Computed values

| Compound | Space group | System | Method | Remark | Result |
|---|---|---|---|---|---|
| HfTaSe$_{4}$ | P$\bar{3}$m1 | - | rev-vdW-DF2 | - | near-Fermi-level density of states (DOS, window half-width ≈ 0.2 eV) 0.399 states/eV per atom |
| HfTiN$_{2}$ | P$\bar{6}$m2 | on the lattice of HfZrN2 | DFT (PBE) | - | near-Fermi-level density of states (DOS, window half-width ≈ 0.2 eV) 0.328 states/eV per atom |
| Mo4Ag | Fmmm | +1.5% uniaxial strain along [010] | DFT (PBE) | - | near-Fermi-level density of states (DOS, window half-width ≈ 0.2 eV) 0.665 states/eV per atom; elastic strain energy 2.323 meV atom⁻¹; uniaxial stress σ (positive in tension) 3.254 GPa |
| BeAg2SiC2 | P-6m2 | - | rev-vdW-DF2 | - | near-Fermi-level density of states (DOS, window half-width ≈ 0.2 eV) 0.275 states/eV per atom |
| WPdGe | P-62m | on the lattice of TiPdGe | DFT (PBE) | - | near-Fermi-level density of states (DOS, window half-width ≈ 0.2 eV) 0.783 states/eV per atom |
| rock-salt ScS | - | - | DFT (r2SCAN) | - | near-Fermi-level density of states (DOS, window half-width ≈ 0.2 eV) 0.519 states/eV per atom; average Fermi velocity 7.458 10⁵ m/s |
| LiPt7 | Fm-3m | +1.6% uniaxial strain along [110] | MS2 | - | near-Fermi-level density of states (DOS, window half-width ≈ 0.2 eV) 1.067 states/eV per atom |
| Cr$_{3}$Ga | Pm$\bar{3}$n | - | DFT (PBE) | - | near-Fermi-level density of states (DOS, window half-width ≈ 0.2 eV) 0.657 states/eV per atom |
| IrCu | P$\bar{6}$m2 | +0.75% biaxial strain in the (0001) plane | DFT (PBEsol) | - | near-Fermi-level density of states (DOS, window half-width ≈ 0.2 eV) 1.215 states/eV per atom; average Fermi velocity 2.916 10⁵ m/s; elastic strain energy 2.559 meV atom⁻¹; average of the two in-plane principal stresses (tension taken as positive) 4.086 GPa |
| RuPtNi$_{2}$ | R$\bar{3}$m | on the lattice of CoPtNi2 | DFT (PBE) | - | near-Fermi-level density of states (DOS, window half-width ≈ 0.2 eV) 1.221 states/eV per atom; average Fermi velocity 3.430 10⁵ m/s |
| Nb3NiSi4 | Pm | - | DFT (PBE) | - | near-Fermi-level density of states (DOS, window half-width ≈ 0.2 eV) 0.496 states/eV per atom |
| Sn2Si3 | Cm | +1% biaxial strain in the (001) plane | DFT (PBEsol) | - | near-Fermi-level density of states (DOS, window half-width ≈ 0.2 eV) 0.065 states/eV per atom; elastic strain energy 1.876 meV atom⁻¹; average of the two in-plane principal stresses (tension taken as positive) 1.207 GPa |
| HfNb4C2N3 | R3m | - | WC | - | near-Fermi-level density of states (DOS, window half-width ≈ 0.2 eV) 0.390 states/eV per atom |
| Na$_{2}$Mg$_{2}$CSe | Pmm2 | - | DFT (PBEsol) | - | near-Fermi-level density of states (DOS, window half-width ≈ 0.2 eV) 0.067 states/eV per atom |
| GaSbSeTe2 | - | sheet | DFT (r2SCAN) | - | near-Fermi-level density of states (DOS, window half-width ≈ 0.2 eV) 0.316 states/eV per atom |
| C15 NbCr2 | Fd-3m | +2% biaxial strain in the (001) plane | DFT (PBE) | - | near-Fermi-level density of states (DOS, window half-width ≈ 0.2 eV) 1.090 states/eV per atom; elastic strain energy 7.008 meV atom⁻¹; average of the two in-plane principal stresses (tension taken as positive) 4.301 GPa |
| Ge$_{2}$Si$_{3}$C$_{3}$Sn$_{2}$ | R3m | +2% biaxial strain in the (0001) plane | r2SCAN+rVV10 | doubtful: the k-mesh, or the interpolation on it, may be too coarse | near-Fermi-level density of states (DOS, window half-width ≈ 0.2 eV) 0.073 states/eV per atom |
| TaNbAsP | Imm2 | +1% biaxial strain in the (100) plane, other dimensions held | DFT (r2SCAN) | doubtful: the k-mesh, or the interpolation on it, may be too coarse | near-Fermi-level density of states (DOS, window half-width ≈ 0.2 eV) 0.139 states/eV per atom |
| In$_{4}$O$_{4}$SSe | Pmmm | +2% biaxial strain in the (001) plane, other dimensions held | DFT (PBEsol) | doubtful | near-Fermi-level density of states (DOS, window half-width ≈ 0.2 eV) 0.035 states/eV per atom |
| SnTiS$_{2}$Se$_{2}$ | - | two-dimensional crystal, on the lattice of SnGeS2Se2 | DFT (r2SCAN) | - | near-Fermi-level density of states (DOS, window half-width ≈ 0.2 eV) 0.192 states/eV per atom |
| Pt$_{2}$Si | P6$_{3}$/mmc | - | DFT (PBEsol) | - | near-Fermi-level density of states (DOS, window half-width ≈ 0.2 eV) 0.410 states/eV per atom |
| VMoS$_{4}$ | P$\bar{6}$m2 | on the lattice of TaMoS4 | PBE+D3(BJ) | - | near-Fermi-level density of states (DOS, window half-width ≈ 0.2 eV) 0.262 states/eV per atom; spin polarization near E$_{F}$ -52.15 %; maximum local spin moment 0.771 μ_B |
| MnFe$_{7}$ | P2/m | +3% biaxial strain in the (001) plane | DFT (PBE) | - | near-Fermi-level density of states (DOS, window half-width ≈ 0.2 eV) 0.923 states/eV per atom; spin polarization near E$_{F}$ 38.76 %; maximum local spin moment 2.409 μ_B; average of the two in-plane principal stresses (tension taken as positive) 9.210 GPa |
| NbMoCo4 | F-43m | -1.2% biaxial strain in the (001) plane | DFT (PBEsol) | - | near-Fermi-level density of states (DOS, window half-width ≈ 0.2 eV) 1.767 states/eV per atom; elastic strain energy 4.618 meV atom⁻¹; average of the two in-plane principal stresses (tension taken as positive) -5.179 GPa |
| Ni$_{2}$CuZn$_{3}$ | P4/mmm | -2% biaxial strain in the (110) plane | AM05 | - | near-Fermi-level density of states (DOS, window half-width ≈ 0.2 eV) 0.358 states/eV per atom |
| La$_{2}$RuCoO$_{6}$ | Fm$\bar{3}$m | - | DFT (r2SCAN) | - | near-Fermi-level density of states (DOS, window half-width ≈ 0.2 eV) 0.421 states/eV per atom; spin polarization near E$_{F}$ -100 %; maximum local spin moment 2.536 μ_B |
| W$_{2}$IrPt | Pmm2 | +3% uniaxial strain along [010] | DFT-LDA | - | near-Fermi-level density of states (DOS, window half-width ≈ 0.2 eV) 0.526 states/eV per atom; average Fermi velocity 5.171 10⁵ m/s |
| Pb$_{2}$SiGe$_{3}$ | P3m1 | +3% biaxial strain in the (0001) plane | SCAN | - | near-Fermi-level density of states (DOS, window half-width ≈ 0.2 eV) 0.170 states/eV per atom |
| Hg$_{6}$PAs | P$\bar{6}$m2 | - | DFT-LDA | - | near-Fermi-level density of states (DOS, window half-width ≈ 0.2 eV) 0.337 states/eV per atom |
| CoRuGeSi | P2$_{1}$ | on the lattice of CoNiGeSi | DFT-LDA | - | near-Fermi-level density of states (DOS, window half-width ≈ 0.2 eV) 0.795 states/eV per atom; maximum local spin moment 0.000 μ_B |
| Cd$_{3}$SeTe$_{2}$ | C222 | -4.5% biaxial strain in the (100) plane | DFT-LDA | - | near-Fermi-level density of states (DOS, window half-width ≈ 0.2 eV) 0.007 states/eV per atom; elastic strain energy 27.52 meV atom⁻¹; average of the two in-plane principal stresses (tension taken as positive) -3.417 GPa |
| RuIr | P$\bar{3}$m1 | - | DFT (PBEsol) | - | near-Fermi-level density of states (DOS, window half-width ≈ 0.2 eV) 0.872 states/eV per atom; average Fermi velocity 5.226 10⁵ m/s |